Simulation summary

| Formula | Symmetry | Case | Functional | Remark | Result |
|---|---|---|---|---|---|
| tungsten disilicide (WSi2) | I4/mmm | W_i | GGA-PBEsol | the same calculation in r2SCAN missed its lab check on diffusion in compounds; its lowest form is W on Si's site plus Si interstitial; a lower path may exist; may not be converged with the cell's size | activation energy of diffusion, formation plus migration (in the basal plane, stoichiometric crystal at 300 °C) 10.96 eV; activation energy of diffusion, formation plus migration (along c, stoichiometric crystal at 300 °C) 12.17 eV |
| gallium nitride (GaN) | - | Be_Ga–Be_i, charge +1, Cs symmetry, local vibrational mode: the 10th highest of 10, shared by the defect's Be and Be, in a phonon gap | r²SCAN | - | angle of the motion from the c axis (for the defect's Be with the longer distance to its nearest N) 90 degrees |
| dissociation of adsorbed RuCl4 into adsorbed RuCl3 and Cl on B-precovered Ru(0001) (23.6 B atoms per nm²) | - | slab cell with a surface area of 1.02 nm² | harmonic transition-state theory on optB88-vdW//rev-vdW-DF2 | the same calculation in rev-vdW-DF2 missed its lab check on clean surfaces' barriers; the surface itself rearranges; a bond is so stretched that an adsorbate may be little more than its pieces; an adsorbed state may be short-lived; the layer has a lower arrangement that the search missed; the barrier may be far too high, as the path may not begin at the reactant's lowest pose; the layer rearranges into a higher form than its reference, and a lower one may exist; the search may have missed a lower arrangement of the layer; may be too fast, as any rise to the separated fragments isn't counted | log10 of the forward rate constant in s⁻¹ (200 °C) 8.0; log10 of the forward rate constant in s⁻¹ (300 °C) 8.9; log10 of the forward rate constant in s⁻¹ (400 °C) 9.4 |
| amorphous In-Ga-Zn-O (In:Ga:Zn = 1:1:2) | - | O atom (bonded to 2 In and 2 Zn; 2.84 Å from the defect) at interstitial H (charge -1; as a hydroxyl; nearest metals Zn at 2.5 Å, Zn at 2.5 Å, Zn at 2.7 Å, Ga at 2.8 Å and In at 3.1 Å) | r²SCAN | not checked against measurements; a learned potential made the glass; it may ionize in a larger cell; metals trap two of the electrons, and in HSE06 such forms are almost never as stable as charge +1; includes a lasting rearrangement of the glass; without the cell's charged background, about 0.2 eV higher per unit of positive charge; with the core hole its sign may differ | initial-state O 1s binding-energy shift (relative to its element's mean in the defect-free film) -0.15 eV; initial-state O 1s binding-energy shift (relative to the same atom without the defect) -0.16 eV |
| Ru2Al3 | I4/mmm | vacancy-assisted Sb migration, on the Al sublattice, in a pair with one Al vacancy | PBEsol on r2SCAN geometries | not checked against measurements; an upper bound; activation energies built on it missed their lab check | migration barrier (within the (001) plane) 1.61 eV; upper bound on the migration barrier (in all three dimensions) 3.97 eV; top of the highest hop in which the guest moves (above the lowest guest-vacancy pair) 1.38 eV |
| gaseous ScFCl2 | - | name: dichlorofluoroscandium | binary-encounter-Bethe (BEB) theory on G0W0 levels//ωB97X-D3(BJ) | not checked against measurements | peak total electron-impact ionization cross section 11.2 Å²; electron energy at the peak of the ionization cross section 76 eV |
| amorphous In-Ga-Zn oxide (In:Ga:Zn = 5:1:6) | - | In atom (bonded to 6 O; 2.62 Å from the defect) at interstitial H (charge -1; as a hydroxyl; nearest metals Zn at 2.4 Å, Zn at 2.4 Å, In at 2.6 Å, In at 2.7 Å and Ga at 3.1 Å) | LAK on r2SCAN geometries | such values missed their lab check, which had only other elements; a learned potential made the glass; it may ionize in a larger cell; metals trap two of the electrons, and in HSE06 such forms are almost never as stable as charge +1 | quadrupole coupling C_Q of ¹¹⁵In -215 MHz |
| amorphous indium-zinc oxide (1:5 In:Zn) | - | Zn atom (bonded to 4 O at 1.99 to 2.09 Å) (the higher in coupling of 2 such), melt-quench model no. 6, without defects | LAK on r2SCAN geometries | such values missed their lab check; a learned potential made the glass; the sign means little, as η is near 1 | quadrupole coupling C_Q of ⁶⁷Zn -16.2 MHz |
| hydroxylated α-cristobalite SiO2(101) (single silanols, 4.9 OH/nm²) | - | band of the O-H stretch of hydrogen-bonded OH bonded to Si (one mode per cell) at the reacting site after the step O-SiMe3* + MgCp2 → O-Mg(C5H5)* + Si(C5H5)Me3 (earlier: SiMe3(NMe2) binds at O-H and loses NMe2 as HNMe2), 1.6 nm² per periodic cell | r2SCAN+rVV10 | such values missed their lab check in r2SCAN+rVV10; the product may have lower forms | harmonic wavenumber 3556 cm-1; harmonic wavenumber with D in place of H 2592 cm-1 |
| F-covered anatase TiO2(101) surface with 5.2 nm⁻² terminal and 5.2 nm⁻² bridging F | - | surface F atom (bonded to Ti, and to Mo of the adsorbate; level with the adsorbate-free surface's top heavy atom) beside reacted MoO2Cl2 (turned into Cl2FMoO2 (with F from the slab, on F and Ti)), adsorption density 0.86 nm⁻² | r2SCAN on r2SCAN+rVV10 geometries | other products may be lower | Bader charge of F (ground state) -0.68 e; Bader charge of F (with the core hole, counting its charge) 0.00 e |
| c-indium oxide | - | C_O–Ti_In, charge +2, spin 1/2, on the In site with 6 O at a mean 2.19 Å, about C1 symmetry, nucleus: Ti with 5 O at 1.97 to 2.07 Å and 1 C at 1.99 Å, part of the defect, 1.99 Å from the atom with the most spin | r2SCAN on HSE06 geometries | not checked against measurements | quadrupole coupling eQVzz/h of ⁴⁷Ti -35.9 MHz |
| bare C54-phase TiSi2(001) | - | Cl atom (bonded to Ti of the surface; one of 2 alike) of reacted MoOCl4 (split into Cl2Mo (on Si and Ti), O (on Si and Ti) and 2 × Cl (on Ti)), adsorption density 0.64 nm⁻² | PBEsol ΔSCF on r2SCAN+rVV10 geometries | its lab check passed, but had no case like this; the thin slab distorts; the surface is metastable, as it has a lower form; other products may be lower | core-level Cl 2p3/2 binding energy (from the Fermi level, calibrated to one measured line) 198.00 eV |
| amorphous Ga-Zn oxide (Ga:Zn = 1:2) | - | Ga atom (with a share of the trapped electrons; neighbours O at 1.88, 1.95 and 1.97 Å; nearest metal Zn at 2.40 Å; 5.83 Å from the defect) at interstitial H (charge -1; as a hydroxyl; nearest metals Zn at 2.2 Å, Zn at 2.4 Å, Zn at 2.5 Å, Zn at 2.6 Å and Zn at 2.7 Å) | LAK ΔSCF on r2SCAN geometries | not checked against measurements; a learned potential made the glass; metals trap two of the electrons, and in HSE06 such forms are almost never as stable as charge +1; includes a lasting rearrangement of the glass; without the cell's charged background, about 0.2 eV higher per unit of positive charge | core-level Ga 2p binding-energy shift (relative to its element's mean in the defect-free film) -0.54 eV |
| polar orthorhombic (Pca21) Hf0.5Zr0.5O2 with Al on 3.12% of the cation sites, Gd on 3.12% of the cation sites and compensating vacancies on 1.56% of the O sites | - | stress-free, one quasi-random Hf15Zr15AlGdO63 cell, uniform polarization reversal with the polar and spacer layers swapping roles | HSE06 on r2SCAN+rVV10 geometries | the band's highest image may be no saddle; another path to the same state is lower; 4f levels left out | calculated band gap (at the transition state) 5.43 eV |
| a shorted capacitor of polar (Pca21) Hf0.5Zr0.5O2 (001) between O-ended IrO2(100) electrodes | - | 8 cation planes thick, ordered alloy, rutile IrO2 strained to fit the film, abrupt single-domain model, polarization counted from cubic fluorite, with 1 O removed for each outermost cation at its top interface, polarized toward the top interface | PBEsol with a finer k-mesh on r2SCAN+rVV10 geometries | the same calculation in HSE06 missed its lab check; some inner layers became tetragonal or distorted; an electrode reconstructed | electron barrier (interface that the polarization points away from) 3.09 eV; electron barrier (interface that the polarization points toward) 1.37 eV; hole barrier (interface that the polarization points away from) 0.95 eV; hole barrier (interface that the polarization points toward) 2.67 eV |
| the reactant complex of the gas-phase protolysis In(NH2)F2 + NH3 → In(NH2)2F + HF | - | singlet | PW6B95-D3(BJ)//ωB97X-D3(BJ) | not checked against measurements | enthalpy at 298 K relative to the separated reactants -108.2 kJ/mol |
| amorphous gallium-zinc oxide (1:5 Ga:Zn) | - | Ga atom (bonded to 4 O; 3.41 Å from the defect) at interstitial H (charge -1; as H on metal; nearest metals Zn at 1.7 Å, Zn at 1.8 Å, Zn at 2.9 Å, Zn at 3.0 Å and Ga at 3.1 Å) | r²SCAN | not checked against measurements; a learned potential made the glass; usually not the lowest form at this charge; without the cell's charged background, about 0.2 eV higher per unit of positive charge; with the core hole its sign may differ | initial-state Ga 1s binding-energy shift (relative to its element's mean in the defect-free film) 0.10 eV; initial-state Ga 1s binding-energy shift (relative to the same atom without the defect) 0.14 eV |
| ScAl7N8 | Cm | Ce_Sc, alloy with an ordered atomic arrangement | HSE | this charge state isn't settled | distance from the Ce atom to its nearest neighbour, N (charge +2) 2.11 Å; displacement of the Ce atom from the lattice site (charge +2) 0.16 Å |
| surface step Mo(acac)3* → Mo(CH3C(O)CC(CH3)O)(acac)2* + H* on a slab of Mo(110) carrying 3.4 preadsorbed C2H5 per nm² | - | 1.75 nm² cell, acac: acetylacetonate | harmonic transition-state theory on r2SCAN+rVV10//rev-vdW-DF2 | the same calculation in rev-vdW-DF2 missed its lab check on clean surfaces' barriers; may be too fast, as any rise to the separated fragments isn't counted | log10 of the forward rate constant in s⁻¹ (200 °C) 11.9; log10 of the forward rate constant in s⁻¹ (300 °C) 12.2; log10 of the forward rate constant in s⁻¹ (400 °C) 12.4; log10 of the reaction probability per collision from the gas (300 °C, if the layer doesn't block it) 0.0 |
| zircon (ZrSiO4) | - | Ti_i | r2SCAN with HSE06 band edges | a lower state may be missing; less sure for a partly filled d or f shell; an unsure finite-size correction; the host's gap may be too narrow | transition level above valence band (+4/+3) 2.15 eV; transition level below conduction band (+4/+3) 4.30 eV; transition level above valence band (+3/+2) 3.27 eV; transition level below conduction band (+3/+2) 3.18 eV |
| free-standing α-Ga2O3 in the corundum structure (R-3c, (10-10) slab, thickness = 10 cation layers) | - | indexed in a 5.0 × 5.0 × 13.4 Å basis, double-sided H2O adsorption, 3 per side per 67 Å² cell | r2SCAN+rVV10 | not checked against measurements | change from the bulk in the spacing between cation layers 1 and 2 (counted from the surface, mean of both faces) 2.7 %; change from the bulk in the spacing between cation layers 2 and 3 (counted from the surface, mean of both faces) 1.2 %; change from the bulk in the spacing between cation layers 3 and 4 (counted from the surface, mean of both faces) -0.5 %; change from the bulk in the spacing between cation layers 4 and 5 (counted from the surface, mean of both faces) 0.1 %; change from the bulk in the spacing between cation layers 5 and 6 (counted from the surface, mean of both faces) -0.2 % |
| a free-standing (101) film of 6 cation layers cut from tetragonal (P42/nmc) HfO2 | - | indexed on a 3.6 × 3.6 × 5.2 Å cell, with 2 H2O taken up on each face, doped with 1 Al for Hf and 1 interstitial H per 45 Å² cell, dopants in the middle layers | r2SCAN+rVV10 | not checked against measurements; the doped film is only metastable | solution energy (taking up corundum and H2O and giving off monoclinic HfO2) 0.844 eV per Al |
| F⁻-mediated splitting of SiF3-OSiH3 (SiO2 model cluster) at its Si–O bond under aqueous conditions | - | 1 additional explicit water molecule(s), etchant 1 mol/L, associative pathway | LC-ωPBE-D3(BJ)/SMD//B3LYP-D4 | this method missed its lab check; the change with temperature is unreliable; with so few waters the barrier may be far off | log10 of the Eyring rate per bond in s⁻¹ (80 °C, 1 mol/L of etchant) 1.8 |
| W(110) (clean surface) | - | ordered monolayer of the carboxylic acid C7H5F9O2 (R-COOH → RCOO* + ½ H2, R = 1H,1H,2H,2H-perfluorohexyl), coverage 3.54 molecules nm⁻², 1 per surface cell | optB88-vdW on rev-vdW-DF2 geometries | not checked against measurements; a carboxylate has bent over, and binds through its carbon too | reaction energy per molecule (from the uncoated surface and the gas, negative if favourable) -2.91 eV |
| gallium arsenide (GaAs) | - | N_As–Si_Ga, charge -1, Cs symmetry, local vibrational mode: the 3rd highest of 5 | RPBE at r2SCAN's lattice | - | harmonic wavenumber (64-site cell, one k-point) 326 cm-1 |
| cadmium telluride (CdTe) | - | P_Te–H_i, charge 0, C3v symmetry, local vibrational mode: the 3rd highest of 4, 2-fold degenerate | PBEsol at r2SCAN's lattice | the structure may be metastable in r2SCAN | harmonic wavenumber (64-site cell, one k-point) 280 cm-1 |
| transition state for the gas-phase protolysis reaction Ta(CH3)3Cl2 + HBr → Ta(CH3)3BrCl + HCl | - | singlet PES | ωB97X-D3(BJ) | - | H-Cl distance (forming bond) 1.56 Å; H-Cl Mayer bond order (forming bond) 0.44 |
| hydroxylated α-Al2O3(0001) with a bridging OH density of 15.3 nm⁻² | - | band of the bend of OH bonded to two Al (mixed with the symmetric N-C stretch of CH3 bonded to N; rock of CH3 bonded to N; the higher in wavenumber of 2 such; one mode per cell) at the reacting site before the step O-H* + O-SiMe2(NMe2)* → (O)2SiMe2* + HNMe2 (earlier: SiMe2(NMe2)2 binds at O-H and loses NMe2 as HNMe2), 1.4 nm² per periodic cell | GGA-PBEsol | not checked against measurements; rough, from few k-points | infrared intensity (per cell, summed over both in-plane directions) 85 km/mol |
| first transition state in the aqueous oxidation of the Ge-Si bond of GeH(SiH3)(OH)-SiH3 (a cluster model of SiGe) by H2O2 with NH3 | - | 3 further explicit waters, etchant at 1 mol/L, its parts already together, multistep oxidation; at this point: Si-O forms and H transfer | ωB97M-V/SMD//B3LYP-D4 | - | Ge-Si Wiberg bond order (bond to the leaving group) 0.96; intrinsic atomic orbital charge on the central Ge 0.46 e; intrinsic atomic orbital charge on the leaving Si 0.46 e |
| GaAlSb2 | P-4m2 | Pd_i, ordered alloy, at the chemical-potential limit that minimizes the defect formation energy, μ_Pd = -1.36 eV referenced to the element | r2SCAN+rVV10 with HSE06 band edges | a lower state may be missing; the defect may not keep this charge in a larger cell; not checked against measurements | formation energy with Fermi level at valence band top (charge +2) 2.09 eV; formation energy with Fermi level at valence band top (charge +1) 1.79 eV; formation energy with Fermi level at valence band top (charge -1) 3.44 eV |
| bare (111)-oriented Ir | - | band of the wag of NH2 bonded to two Ir (the higher in wavenumber of 2 such; one mode per cell) at the reacting site after the step N2H4 → NH2* + NH2* (N2H4 dissociates at its N-N bond), 1.0 nm² per periodic cell | GGA-PBEsol | such values missed their lab check in r2SCAN+rVV10; the product may have lower forms | harmonic wavenumber 843 cm-1 |
| molybdenum on the aluminum site near the interface of a-Al2O3 on a-InGa3Zn2O8 | - | z = 0.0 Å into a-InGa3Zn2O8 (z = 0 at interface 1), bonding neighbors: 5 O | HSE | one site in one model; the glass itself may hold the carrier | transition level above valence band of amorphous InGa3Zn2O8 (+2/+1) 2.46 eV; transition level below conduction band of amorphous InGa3Zn2O8 (+2/+1) 0.40 eV; transition level above valence band of amorphous Al2O3 (+2/+1) 2.20 eV; transition level below conduction band of amorphous Al2O3 (+2/+1) 3.24 eV |